First-principles data

When a nanosheet of PbSnO2 is calculated with WC, the theoretical energy gap is 2.6 eV.

We ran PBE+D3(BJ) on CsH2SbO4 in P21 (on the lattice of CsH2PO4) and found that its theoretical energy gap is 2.6 eV.

When smithsonite (ZnCO3) in R-3c (-1% biaxial strain in the (10-10) plane) is calculated with HSE06@PBE, the theoretical energy gap is 5.7 eV.

When tetragonal Ga2AsBi in P-4m2 (pressurized to 1 GPa) is calculated with LDA (VWN), the theoretical energy gap is 0.0 eV.